Calculated properties

GGA-PBE predicts that NaCuF$_2$ (space group P4/mmm, no. 123) has a unit cell dimension a of 3.305 Å, a c-axis length of 4.554 Å, a mass per unit volume of 4.156 g/cc and an average nearest-neighbor distance ⟨d$_{NN}$⟩ of 2.277 Å.
PET-OMat-S (machine-learned potential) predicts that RuRhAl (space group I4mm, no. 107) (remark: without LO-TO splitting) has a top zone-centre optical mode of 341 cm^-1.
PBE+D3(BJ) gives In$_2$PAs (space group R3m, no. 160) (remark: doubtful: it includes the strain energy of another functional's geometry) a ΔE$_f$ of -0.17 eV/atom.
LAK predicts that TeMoN$_2$Br$_2$ (space group P$\bar{6}$m2, no. 187) has a spin polarization around the Fermi energy of 2.48 %.
PBE+D3(BJ) gives W$_4$S$_5$Te$_3$ (space group Cm, no. 8) ((100) plane strained biaxially by -1.2%) a unit cell dimension a of 26.62 Å, a b-axis length of 3.241 Å, a c-axis length of 5.550 Å, a mass per unit volume of 8.988 g/cc, an average nearest-neighbor distance ⟨d$_{NN}$⟩ of 2.475 Å and a shortest W nearest-neighbour distance of 2.384 Å.
LDA gives Sr$_2$Zr$_2$Se$_3$Te$_3$ (space group Amm2, no. 38) a cell volume per atom of 29.4 Å^3/atom.
GGA-PBE gives HfTiO$_4$ (space group I$\bar{4}$m2, no. 119) a cell volume per atom of 12.9 Å^3/atom.
rev-vdW-DF2 predicts that Cd2CuO2Cl2 (space group I4/mmm) has a ΔE$_f$ of -0.91 eV/atom.
PBE+D3(BJ) gives 3R-MoSSe a unit cell dimension a of 3.215 Å, a c-axis length of 18.37 Å, a mass per unit volume of 6.271 g/cc, an average nearest-neighbor distance ⟨d$_{NN}$⟩ of 2.443 Å, a shortest Se nearest-neighbour distance of 2.524 Å and a largest Se–ligand distance in the first coordination shell of 2.524 Å.
GW (G₀W₀@PBE) predicts that SnGe3O8 (space group C2/m) (+1% uniaxial strain along [001]) has a computed direct band gap of 3.494 eV.
GGA-PBE predicts that PtNiGe (space group Pmn2$_1$, no. 31) (remark: doubtful: it includes the strain energy of another functional's geometry) has a ΔE$_f$ of -0.28 eV/atom.
GGA-PBEsol gives CSn$_3$ (space group Pm, no. 6) a cell volume per atom of 24.5 Å^3/atom.
HSE gives InAlAsSb (space group P3m1, no. 156) a computed direct band gap of 0.473 eV.
r²SCAN predicts that an ultrathin sheet of Sb$_2$STe$_2$ (biaxially strained in plane by +2.4%) has an average nearest-neighbor distance ⟨d$_{NN}$⟩ of 2.688 Å, a height difference Δz between the highest and lowest atoms of 7.011 Å, a shortest S nearest-neighbour distance of 2.448 Å and a largest S–ligand distance in the first coordination shell of 2.448 Å.
GGA-PBEsol gives AlGaCO (space group R3m, no. 160) (remark: without LO-TO splitting) a top zone-centre optical mode of 696 cm^-1.
MACE-MPA-0 (machine-learned potential) predicts that CuBiSCl$_2$ (space group Cmcm, no. 63) (remark: without LO-TO splitting) has a top zone-centre optical mode of 328 cm^-1.